MoWGe₂Si₂ (space group Cmmm) by r²SCAN -> room-temperature resistivity 16.0 uOhm cm
CuBi2MnO6 (space group C2/m) by BEEF-vdW (remark: not the ground state) -> mean atomic volume 12.8 Å³/atom
ZnGa₂SeSTe₂ (space group P1), -3% (100) biaxial strain, out-of-plane dimension fixed by GGA-PBEsol -> calculated bandgap 1.27 eV
BiAlSe₃ (space group R3m) by rVV10 -> K0 37 GPa
In2Al2PSb3 (space group Pmm2) by r²SCAN -> mean atomic volume 29.6 Å³/atom
Mg₂Zn₅S₇ (space group R3m) by HSE -> calculated bandgap 3.51 eV
Au₂AsPSe₈ (space group P1) by r²SCAN+D3(BJ) (remark: doubtful) -> average electron effective mass 0.61 m_e
TiPtSi (space group F4̄3m), under 6 GPa by HSE -> calculated lowest direct bandgap 2.713 eV
Mg₅ZnS₃Se₃ (space group R3) by TASK -> average electron effective mass 0.34 m_e
Sr₂Si₃Al₅ (space group P4̄m2) by r²SCAN -> mean atomic volume 21.1 Å³/atom
Au₃N (space group Pm3̄m) by r²SCAN (remark: without LO-TO splitting) -> highest Γ-point phonon frequency 440 cm^-1
HfTiMoPt (space group P4mm) by r²SCAN+rVV10 -> mean atomic volume 16.7 Å³/atom
La₂AgAu (space group Amm2) by PET-MAD-S 1.6 (machine-learned potential) -> Voigt–Reuss–Hill shear modulus 14.19 GPa, polycrystalline Young's modulus (Hill) 39.25 GPa, polycrystalline Poisson's ratio ν (Hill average) 0.383, longitudinal sound speed in the polycrystalline material 2.947 km/s, aggregate shear-wave velocity VS 1.283 km/s, ΘD (elastic) 142.0 K
Hg₃S₂Se (space group Pmn2₁) by Stillinger-Weber (force field) -> softest optical mode frequency at q = 0 (negative if unstable) 36.28 cm^-1
wurtzite BeSe (space group P63mc) by RPA@r²SCAN -> energy relative to zinc blende 4.29 meV per atom
V₂Ag₃ (space group I4/mmm) by r²SCAN -> formation enthalpy 0.41 eV/atom
MgCN₂ (space group R3̄m) by GGA-PBEsol (remark: without LO-TO splitting) -> highest Γ-point phonon frequency 2152 cm^-1
LaRhPb₃ (space group I4mm) by r²SCAN-L -> mean atomic volume 28.1 Å³/atom
AuCuAl2Se4 (space group I-4) by HSE -> lattice constant a 5.760 Å, c 11.13 Å, ρ 5.669 g/cm^3, average nearest-neighbor distance 2.435 Å, minimum distance from Au to its nearest neighbors 2.606 Å, longest Au–neighbour distance in the first coordination sphere 2.606 Å
Hf₄Al₂CB (space group P3̄m1) by LDA (remark: doubtful: it includes the strain energy of another functional's geometry) -> formation enthalpy -0.55 eV/atom
W₂CrFe (space group Fm3̄m), using the Ta₂CrFe cell parameters by v2-sregTM -> density of states N(E) averaged over approximately EF ± 0.2 eV 0.528 states/eV per atom, DOS spin polarization near EF 23.29 %, maximum site-projected spin moment 1.855 μB
ordered Mg₀.₅Zn₀.₅O (space group P6̄m2), under 4.5 GPa by PET-OMat-S (machine-learned potential) -> mean atomic volume 11.2 Å³/atom
CaInVF6 (space group P312) by r²SCAN+rVV10 -> formation enthalpy -3.21 eV/atom
KHgBiBr₃Cl₃ (space group P1) by AM05 -> mean atomic volume 35.8 Å³/atom